First-principles data

CdCu$_{2}$SiSe$_{2}$Te$_{2}$ (No. 42), -0.75% (100) biaxial strain by DFT-PBEsol => energy relative to the unstrained cell 1.069 meV/atom, mean in-plane stress, positive in tension -0.780 GPa
AlIn$_{5}$P$_{4}$Sb$_{2}$ (No. 8), -1% strain applied along the [010] axis by DFT (r2SCAN) => energy relative to the unstrained cell 0.758 meV/atom, uniaxial stress, positive in tension -0.883 GPa
V$_{5}$Nb (No. 164), -1% strain applied along the [0001] axis by MACE-MPA-0 (machine-learned potential) => energy relative to the unstrained cell 0.252 meV/atom, uniaxial stress, positive in tension -0.534 GPa
TiZr$_{2}$HfO$_{8}$ (No. 21), -3% (010) biaxial strain by MACE-MPA-0 (machine-learned potential) => energy relative to the unstrained cell 19.17 meV/atom, mean in-plane stress, positive in tension -7.418 GPa
Sr2AgAuBi2 (P-4m2), +2% uniaxial strain along [100] by hybrid DFT (HSE06) => energy relative to the unstrained cell 1.666 meV/atom, uniaxial stress, positive in tension 0.858 GPa
Cd4ZnHgSe5Te (Cm), -3% uniaxial strain along [001] by DFT (r2SCAN) => energy relative to the unstrained cell 3.309 meV/atom, uniaxial stress, positive in tension -1.120 GPa
In4Al3Sb2As5 (R3m), -1.6% biaxial strain in the (10-10) plane by DFT (r2SCAN) => energy relative to the unstrained cell 5.075 meV/atom, mean in-plane stress, positive in tension -1.875 GPa
Zn3SnHg2S6 (P1), -2.4% uniaxial strain along [100] by PET-OMAD-S (machine-learned potential) => energy relative to the unstrained cell 1.833 meV/atom, uniaxial stress, positive in tension -0.991 GPa